Pt8CuAg13Au2 (Cm), (010) surface / r2SCAN / E_surf: 1.1 J/m²
N2O6Sr9 (P-31m, #162) / HSE06 / total magnetic moment per atom: 0.0 μB/atom
Ca3GeSiSr (R-3m, #166) / HSE06 / calculated energy gap: 0.8 eV
CoSi2Y (P6_3/mmc, #194) / r2SCAN / crystallographic density D_x: 5.33 g/cm3 / formation energy ΔE_cp relative to the most competing phases: -31 meV atom⁻¹ / cohesion energy: 5.32 eV/atom / electronic density of states at the Fermi level N(E_F): 0.23 per eV per atom